DFT results

- cubic AsIn (space group F$\bar{4}$3m, No. 216), compression ∥ [110], all other σ$_{ij}$ = 0: r2SCAN separation of the indium–arsenic neighbours most extended by the load at 0% applied compressive strain 2.646 Å, separation of the indium–arsenic neighbours most extended by the load at 0.8% applied compressive strain 2.645 Å, separation of the indium–arsenic neighbours most extended by the load at 2% applied compressive strain 2.644 Å, separation of the indium–arsenic neighbours most extended by the load at 4% applied compressive strain 2.641 Å, separation of the indium–arsenic neighbours most extended by the load at 6% applied compressive strain 2.638 Å, separation of the indium–arsenic neighbours most extended by the load at 8% applied compressive strain 2.634 Å